Computed values

- ScGaAl2 [P4/mmm], (112) surface: r²SCAN surface energy 1.34 J/m²
- titanium tetrafluoride(112) [I4/mmm, no. 139]: r2SCAN+rVV10 (remark: may be polar) surface energy 1.50 J/m²
- ZrPt3(02-21) [R-3m, no. 166]: r2SCAN+rVV10 surface energy 2.44 J/m²
- Ta2H3(110) [Fdd2, no. 43]: r²SCAN surface energy 0.90 J/m²
- Fe8Al18Si5(21-31) [R-3, no. 148], treated as non-magnetic: r²SCAN (remark: may be polar) surface energy 1.55 J/m²
- Zr8Re(22-43) [R-3, no. 148]: r²SCAN surface energy 1.74 J/m²
- LiCa2Y2AsS4 [C2/m], (001) surface: r2SCAN+rVV10 surface energy 0.74 J/m²
- Na4ZnGa12P10(111) [I-43m, no. 217]: r²SCAN (remark: may be polar) surface energy 0.88 J/m²
- NaGaGeSe4(112) [I-4, no. 82]: r2SCAN+rVV10 surface energy 0.50 J/m²
- InNb3Te2I6(10-12) [P3m1, no. 156]: r2SCAN+rVV10 surface energy 0.23 J/m²
- CaPb3Te4(100) [Pm-3m, no. 221]: r2SCAN+rVV10 surface energy 0.38 J/m²
- orthorhombic yttrium orthoferrite(120) [Pnma, no. 62]: r2SCAN+U surface energy 1.54 J/m²
- Pb2HfTiO6 [R3m], (11-23) surface: r²SCAN surface energy 1.02 J/m²
- TaNb6Al(010) [Pmm2, no. 25]: r²SCAN surface energy 2.35 J/m²
- Cu3ScS4(110) [I-42m, no. 121]: r²SCAN surface energy 0.46 J/m²
- iron antimonate(110) [I41md, no. 109]: r2SCAN+U surface energy 1.31 J/m²
- Hf2AlN MAX phase(10-12): r²SCAN surface energy 1.99 J/m²
- CoSc(BO3)2(10-14) [R-3, no. 148], treated as non-magnetic: r²SCAN surface energy 1.13 J/m²
- Se5S(10-1) [P2/c, no. 13]: r2SCAN+rVV10 surface energy 0.22 J/m²
- β-RuP4 [P-1], (10-1) surface: r²SCAN surface energy 1.46 J/m²
- ZrTi3N3 [Cm], (201) surface: r²SCAN surface energy 1.91 J/m²
- Pb2FeOsO6 [R3], (0001) surface: r²SCAN (remark: may be polar) surface energy 0.80 J/m²
- lithium metavanadate(11-23) [R3c, no. 161]: GGA-PBEsol surface energy 0.65 J/m²
- ZnPbP8 [P21/m], (10-2) surface: r²SCAN surface energy 0.46 J/m²